DFT results

Within AFQMC, tetragonal CO₂ (P4₂/mnm) is found to have a cohesive energy of 5.697 eV/atom.
A free-standing 2D crystal of SnS₂ (tin sulfide) (biaxial in-plane strain ε = -2.4%) was studied in DFT-r2SCAN (remark: without LO-TO splitting), where its top optical phonon equals 379 cm⁻¹.
tetragonal Pu-Rh-In compound Pu₂Rh₂In (P4/mbm) (uniaxial strain ε = +0.8% along [100]) was studied in DFT-PBEsol, where its density of states within about 0.2 eV of the Fermi level equals 2.723 states/eV per atom, its spin polarisation near the Fermi level equals 82.29 %, its largest spin moment on one atom equals 4.563 μB, its energy relative to the unstrained cell equals 0.281 meV/atom and its uniaxial stress, positive in tension equals 0.549 GPa.
Within DFT (LDA), triclinic Br₃I (P1̄) is found to have a computed smallest direct gap of 1.179 eV.
Within DFT-HSE06, monoclinic TiTaO₄ (titanium tantalum oxide) (P2/c) is found to have a net moment of 0.17 μB per atom.
tetragonal MnPb₄Se₂Te₃ (I4mm) (biaxially strained by -2.4% in the (001) plane) was studied in DFT-PBEsol (remark: not the ground state), where its net moment equals 0.50 μB per atom.
Within DFT-r2SCAN, Ca6SnSiNF (F-43m) is found to have a bulk modulus of 53 GPa.
Within DFT-r2SCAN, monoclinic Sc₄CuO₇ (scandium copper oxide) (C2/m) is found to have a volume of 11.0 Å³ per atom.
Within DFT-r2SCAN, TlSe-type GaInSe₂ (biaxially strained by +1.2% in the (001) plane) is found to have a strain normal to the (001) plane of -0.430 %.
Within rSCAN, trigonal CsNaSeTe (P3m1) is found to have a mean electron mass of 0.40 electron masses.
Within optB88-vdW, Ir2Rh3Ag (P3m1) (on the lattice of Ir2Co3Ag) is found to have a density of states within about 0.2 eV of the Fermi level of 1.126 states/eV per atom.
NaInO2 (I-42d) was studied in DFT-r2SCAN, where its mean electron mass equals 0.33 electron masses.
Al6P4SbAs (C222) was studied in DFT-PBEsol, where its longitudinal speed of sound in a polycrystal equals 6.605 km/s, its transverse speed of sound in a polycrystal equals 3.676 km/s and its elastic Debye temperature equals 434.2 K.
rhombohedral AsCl₆Ga (R3̄) was studied in LMBJ (remark: doubtful), where its hole mass (harmonic mean over directions) equals 1.950 m_e.
Within r²SCAN+D3(BJ), triclinic C₅H₈BrIN₂OS (P1̄) is found to have a computed band gap of 2.71 eV.
Within r²SCAN0, triclinic C₁₆H₁₀HgN₄O₂ (P1̄) is found to have a computed smallest direct gap of 3.716 eV.
triclinic C₂₆H₃₄N₄ (P1̄) (under 1 GPa) was studied in r²SCAN+D3(BJ) (remark: doubtful: the cell isn't fully relaxed), where its hole mass (harmonic mean over directions) equals 1.459 m_e.
trigonal Na₂PtF₆ (sodium platinum fluoride) (P3̄m1) was studied in PET-MAD-S 1.6 (machine-learned potential) (remark: without LO-TO splitting), where its top optical phonon equals 594 cm⁻¹.
RhNiAl (P3m1) was studied in PET-OMat-S (machine-learned potential), where its shear modulus (Hill average) equals 77.97 GPa, its Young's modulus (Hill average) equals 202.2 GPa, its elastic constant C11 equals 265.0 GPa, its elastic constant C12 equals 115.6 GPa, its elastic constant C13 equals 99.29 GPa and its elastic constant C33 equals 336.7 GPa.
rhombohedral BiAlBr₆ (bismuth aluminum bromide) (R3̄) was studied in SevenNet-0 (machine-learned potential), where its shear modulus (Hill average) equals 12.82 GPa, its Young's modulus (Hill average) equals 30.52 GPa, its elastic constant C11 equals 29.21 GPa, its elastic constant C12 equals 2.78 GPa, its elastic constant C13 equals 12.29 GPa and its elastic constant C33 equals 41.91 GPa.
rhombohedral RuYF₆ (ruthenium yttrium fluoride) (R3̄m) (in the unit cell of RuAuF₆) was studied in DFT-r2SCAN (remark: doubtful), where its largest spin moment on one atom equals 0.722 μB.
hexagonal VIrSi (vanadium iridium silicide) (P6̄2m) was studied in MACE-MPA-0 (machine-learned potential) (remark: without LO-TO splitting), where its top optical phonon equals 452 cm⁻¹.
Within TASK, trigonal CdTiN₂ (cadmium titanium nitride) (P3m1) (in the unit cell of ZnTiN₂) is found to have a hole mass (harmonic mean over directions) of 0.419 m_e.
Within QSGW, rhombohedral CKNO (R3m) is found to have a computed smallest direct gap of 9.036 eV.